When Rh2Si [Pnma] (stoichiometric crystal) is calculated with PBEsol + transition-state theory with r²SCAN vibrations (remark: the same calculation in r2SCAN missed its lab check on diffusion in compounds; a lower path may exist), the diffusion activation energy Q in the b direction at 300 °C for net transport of entire formula units (not tracer diffusion) is 4.33 eV, the base-10 logarithm of the formula-unit diffusion coefficient for net, non-tracer transport along [010], in cm²/s, at 100 °C is -57.5, the base-10 logarithm of the formula-unit diffusion coefficient for net, non-tracer transport along [010], in cm²/s, at 300 °C is -37.2 and the base-10 logarithm of the formula-unit diffusion coefficient for net, non-tracer transport along [010], in cm²/s, at 400 °C is -31.5.
When ZrSi [Cmcm] (stoichiometric crystal) is calculated with RPBE + transition-state theory with r²SCAN vibrations (remark: the same calculation in r2SCAN missed its lab check on diffusion in compounds; a lower path may exist), the diffusion activation energy Q in the c direction at 300 °C for net transport of entire formula units (not tracer diffusion) is 5.27 eV, the log10 of the mass-transport (not tracer) diffusion coefficient of whole formula units in cm²/s at 100 °C along the c axis is -71.1, the log10 of the mass-transport (not tracer) diffusion coefficient of whole formula units in cm²/s at 300 °C along the c axis is -46.2 and the log10 of the mass-transport (not tracer) diffusion coefficient of whole formula units in cm²/s at 400 °C along the c axis is -39.3.
When diplatinum silicide (Pt2Si) [I4/mmm] (Pt-rich by 0.2 at.%) is calculated with PBEsol + transition-state theory with r²SCAN vibrations (remark: the same calculation in r2SCAN missed its lab check on diffusion in compounds; a lower path may exist), the diffusion activation energy Q in the c direction at 300 °C for net transport of entire formula units (not tracer diffusion) is 3.19 eV, the log10 of the mass-transport (not tracer) diffusion coefficient of whole formula units in cm²/s at 100 °C along the c axis is -44.3, the log10 of the mass-transport (not tracer) diffusion coefficient of whole formula units in cm²/s at 300 °C along the c axis is -29.3 and the log10 of the mass-transport (not tracer) diffusion coefficient of whole formula units in cm²/s at 400 °C along the c axis is -25.1.
When Al3Ni [Pnma] (Ni-rich by 0.2 at.%) is calculated with RPBE + transition-state theory with r²SCAN vibrations (remark: the same calculation in r2SCAN missed its lab check on diffusion in compounds; leaves out a mechanism that could be faster; a lower path may exist), the diffusion activation energy Q in the b direction at 300 °C for net transport of entire formula units (not tracer diffusion) is 1.63 eV, the base-10 logarithm of the formula-unit diffusion coefficient for net, non-tracer transport along [010], in cm²/s, at 100 °C is -23.9, the base-10 logarithm of the formula-unit diffusion coefficient for net, non-tracer transport along [010], in cm²/s, at 300 °C is -16.2 and the base-10 logarithm of the formula-unit diffusion coefficient for net, non-tracer transport along [010], in cm²/s, at 400 °C is -14.1.
We ran RPBE + transition-state theory with r²SCAN vibrations on CuAl [C2/m] (stoichiometric, monoclinic cell with β = 125°) (remark: the same calculation in r2SCAN missed its lab check on diffusion in compounds; leaves out a mechanism that could be faster; a lower path may exist) and found that its diffusion activation energy Q in the b direction at 300 °C for net transport of entire formula units (not tracer diffusion) is 1.51 eV, its base-10 logarithm of the formula-unit diffusion coefficient for net, non-tracer transport along [010], in cm²/s, at 100 °C is -21.5, its base-10 logarithm of the formula-unit diffusion coefficient for net, non-tracer transport along [010], in cm²/s, at 300 °C is -14.4 and its base-10 logarithm of the formula-unit diffusion coefficient for net, non-tracer transport along [010], in cm²/s, at 400 °C is -12.4.
We ran r²SCAN + transition-state theory with r²SCAN vibrations on ZrAl [Cmcm] (stoichiometric crystal) (remark: this method missed its lab check on diffusion in compounds; a lower path may exist) and found that its diffusion activation energy Q in the c direction at 300 °C for net transport of entire formula units (not tracer diffusion) is 4.16 eV, its log10 of the mass-transport (not tracer) diffusion coefficient of whole formula units in cm²/s at 100 °C along the c axis is -57.2, its log10 of the mass-transport (not tracer) diffusion coefficient of whole formula units in cm²/s at 300 °C along the c axis is -37.6, its log10 of the mass-transport (not tracer) diffusion coefficient of whole formula units in cm²/s at 400 °C along the c axis is -32.2, its D0 for net transport of whole formula units (not tracer), ∥ c is 0.09 cm²/s and its activation volume of the effective mass-transport diffusion coefficient of complete formula units, non-tracer, ∥ c is 0.56 atomic volumes.
When Al5Mo [R-3c] (0.2 at.% excess Al) is calculated with r²SCAN + transition-state theory with r²SCAN vibrations (remark: this method missed its lab check on diffusion in compounds; uses lower magnetic states in which it wasn't relaxed; a lower path may exist), the activation energy for net-transport (non-tracer) diffusion of whole formula units in the basal plane at 300 °C is 4.25 eV, the log10 of the mass-transport (not tracer) diffusion coefficient of whole formula units in cm²/s at 100 °C in the basal plane is -59.5, the log10 of the mass-transport (not tracer) diffusion coefficient of whole formula units in cm²/s at 300 °C in the basal plane is -39.5, the log10 of the mass-transport (not tracer) diffusion coefficient of whole formula units in cm²/s at 400 °C in the basal plane is -33.9, the pre-exponential factor of the net-transport (non-tracer) diffusion coefficient of whole formula units in the basal plane is 0.009 cm²/s and the basal-plane activation volume for net diffusive transport of whole formula units (not tracer diffusion) is 1.15 atomic volumes.
We ran RPBE + transition-state theory with r²SCAN vibrations on dinickel silicide (Ni2Si) [Pnma] (Si-rich by 0.2 at.%) (remark: the same calculation in r2SCAN missed its lab check on diffusion in compounds; a lower path may exist) and found that its diffusion activation energy Q in the a direction at 300 °C for net transport of entire formula units (not tracer diffusion) is 0.99 eV, its log10 Da of whole formula units (Da in cm²/s, net transport along a, not tracer) at 100 °C is -20.8, its log10 Da of whole formula units (Da in cm²/s, net transport along a, not tracer) at 300 °C is -15.5 and its log10 Da of whole formula units (Da in cm²/s, net transport along a, not tracer) at 400 °C is -14.3.